Simulation summary

Calculations on Tb2RhAl3 in R-3m with DFT-r2SCAN yield an intrinsic resistivity at 300 K of 29.7 micro-ohm cm.
Calculations on Mg2Cd3TeS4 in I-4m2 with AMSET without the carriers' screening of phonons (r²SCAN's bands fitted to HSE06's, with spin-orbit coupling) yield a p-type carrier mobility at 600 K computed with AMSET of 8 cm²/(V s), a (S²σ)_max for hole doping (AMSET, T = 600 K) of 12.6 μW/(cm K²), an AMSET-predicted Seebeck coefficient α at nh = 10¹⁹ cm⁻³ and T = 600 K of 479 μV K⁻¹, a figure of merit zT at 600 K and optimal hole doping, using an assumed value of κl of 0.53, a hole mobility μh at 600 K along the second-highest-mobility axis (AMSET) of 11 cm²/(V s) and a Fröhlich scattering rate for holes in the pristine material at 600 K of 281.7 per ps.
With a photodiode's simulation (drift-diffusion, with HSE06's gap and AMSET on r²SCAN's bands), we obtain for Pb4SiS6 in Cc, No. 9 a photodiode f_3dB of 7.36 GHz, a bandwidth-efficiency product (BEP) of 7.36 GHz and a saturation photocurrent per unit area of 1939.0 A/cm².
Calculations on LiBC in P6_3/mmc, No. 194 with DFT-r2SCAN yield a ΔHf of -0.45 eV atom⁻¹.
Calculations on Sr2Fe3Sb(PO4)6 in R3, No. 146 with r²SCAN+U+rVV10 yield a ρ of 3.85 g/cm3 and a signed distance to the hull of all other phases (positive above) of 2 meV atom⁻¹.
In experiments on K3As (P63/mmc), the formation enthalpy is -186.2 kJ/mol (298 K). Calculations on K3As in P63cm with r²SCAN+rVV10 yield a ΔHf of -0.47 eV atom⁻¹.
Calculations on pseudowollastonite-type SrSiO3 with Meep, on r²SCAN with the gap of HSE06 yield a wire-grid polarizer extinction ratio at 193 nm of 0.0 dB and a wire grid polarizer transmission (193 nm) of 96 %.
With r²SCAN+rVV10, harmonic, we obtain for CdSnSbAs in Cc a softest cell-doubling zone-boundary phonon in r2SCAN (imaginary frequencies given as negative) of 31 cm^-1, a highest zone-centre mode frequency from r²SCAN, neglecting LO–TO splitting of 221 cm^-1, a r2SCAN frequency of the lowest optical mode at Γ (negative values denote imaginary frequencies) of 36 cm^-1, an average phonon frequency ⟨ω⟩ calculated with r2SCAN of 128 cm^-1, a zero-point energy (ZPE) calculated with r2SCAN of 23.7 meV atom⁻¹ and an upper-to-lower edge frequency ratio of the lowest phonon band gap (r2SCAN, 1 if no gap) of 1.